DFT results

r2SCAN+rVV10 run on Cl4HfI2In2 (C2/m) finished: nearest neighbours (Hf–Cl) = 2.44 Å, nearest neighbours (Hf–I) = 2.85 Å, nearest neighbours (In–Cl) = 3.17 Å
r2SCAN+rVV10 run on K2TlNpTe4 (P2/m) finished: nearest neighbours (Np–Te) = 3.11 Å, nearest neighbours (Tl–Te) = 3.11 Å, nearest neighbours (K–Te) = 3.46 Å